DFT results

1. H$_2$O* → OH* + H* on Ir(111) precovered with 7.8 CO/nm², in-plane cell area 1.03 nm²: harmonic transition-state theory on RPBE//rev-vdW-DF2 (remark: the layer rearranges into a higher form than its reference, and a lower one may exist) log10 of the reverse rate constant in s⁻¹ at 300 °C, per site at unit coverages 9.0, log10 γ (reaction probability per gas-phase collision with the surface, no blocking by the layer, 300 °C) -14.7
2. SiH$_3$Cl(ads) → SiH$_3$(ads) + Cl(ads) over Cl-precovered (8.5 per nm²) Co/Si-terminated CoSi(100), in-plane cell area 1.17 nm²: harmonic transition-state theory on r²SCAN+rVV10//rev-vdW-DF2 (remark: the same calculation in rev-vdW-DF2 missed its lab check on clean surfaces' barriers; the surface itself rearranges; the layer rearranges into a higher form than its reference, and a lower one may exist; the saddle has no imaginary mode on a rigid slab; the slab's lower magnetic state isn't used) log10 of the reverse rate constant in s⁻¹ at 300 °C, per site at unit coverages -5.2
3. N$_2$(ads) → 2 N(ads) on Rh(211) covered with 9.4 NH nm⁻², in-plane cell area 1.07 nm²: harmonic transition-state theory on RPBE//rev-vdW-DF2 (remark: the layer rearranges into a higher form than its reference, and a lower one may exist; the barrier may be too high, as the path starts above the reactants' lowest state) log10 of the reverse rate constant in s⁻¹ at 300 °C, per site at unit coverages 6.8
4. decomposition of SiCl$_3$OC(CH$_3$)(CHC(CH$_3$)(O))* into SiCl$_2$OC(CH$_3$)(CHC(CH$_3$)(O))* and Cl* on the Ni/Si termination of NiSi(010) (b < a < c axis convention): harmonic transition-state theory on rev-vdW-DF2 (remark: this method missed its lab check on barriers) log10 of the reverse rate constant in s⁻¹ at 300 °C, per site at unit coverages -2.9, log10 of the reactive sticking coefficient at 300 °C 0.0
5. reaction Ru(EtCp)(dmpd)* + O* → Ru(cyclo[C(CH2CH2)CHCHCHCH])(dmpd)* + OH* on Ru(10-11), dmpd: 2,4-dimethylpentadienyl: harmonic transition-state theory on RPBE//rev-vdW-DF2 (remark: an adsorbate's ring lies on the surface, and has nearly left its metal) log10 of the reverse rate constant in s⁻¹ at 300 °C, per site at unit coverages -13.2